{"formula": "TaN", "sg": "P-6m2", "case": "interstitial F, most stable site, F next to 3 Ta and 6 N", "xc": "r²SCAN", "smallest ħω of the three localized F modes in a rigid host lattice [meV]": 41, "energy quantum of the second-highest of the three localised fluorine vibrations with the host held fixed [meV]": 97, "highest vibrational mode energy ħω of F (host atoms fixed) [meV]": 97}
{"formula": "nickel monosilicide (NiSi)", "sg": "Pnma", "case": "F at a vacancy trap on the Ni sublattice, F next to 2 Si", "xc": "r²SCAN", "smallest ħω of the three localized F modes in a rigid host lattice [meV]": 27, "energy quantum of the second-highest of the three localised fluorine vibrations with the host held fixed [meV]": 39, "highest vibrational mode energy ħω of F (host atoms fixed) [meV]": 42}